HSE06 predicts that CsGeSe3 (space group P-1) has a calculated band gap of 2.28 eV.
PBEsol gives Sn2Zn4SeTe5 (space group P3m1) an energy of formation of -0.23 eV/atom.